Simulation summary

1. oxygen vacancy near the a-Al<sub>2</sub>O<sub>3</sub>/a-InGa<sub>3</sub>Zn<sub>2</sub>O<sub>8</sub> interface, a-Al<sub>2</sub>O<sub>3</sub> side, 1.9 Å from interface 1, local coordination 2 Al + 1 Ga: HSE06 (remark: one site in one model; one charge is only metastable; this method missed its lab check; includes rebonding) vertical level above valence band of amorphous InGa3Zn2O8 (charge 0 to +1) 1.01 eV, relaxation energy after the vertical transition (charge 0 to +1) 1.99 eV, mass-weighted displacement ΔQ between the charge states (+1/0) 7.9 amu^½ Å
2. H interstitial near the amorphous HfO<sub>2</sub>/amorphous InGa<sub>3</sub>Zn<sub>2</sub>O<sub>8</sub> interface, site in a-InGa<sub>3</sub>Zn<sub>2</sub>O<sub>8</sub> at 3.3 Å from interface no. 2, coordinated by 1 O in the +1 state and by 1 O in the -1 state: HSE06 (remark: one site in one model; one charge is only metastable; includes a wider rearrangement of the stack; the H stays a proton, with its electrons on the stack's own atoms; not converged with the cell's size; a charge may be bound only by the small cell; its depth differs with its charge; this method missed its lab check; includes rebonding) vertical level above valence band of amorphous InGa3Zn2O8 (charge 0 to +1) 2.36 eV, relaxation energy after the vertical transition (charge 0 to +1) 2.02 eV, mass-weighted displacement ΔQ between the charge states (+1/0) 23.5 amu^½ Å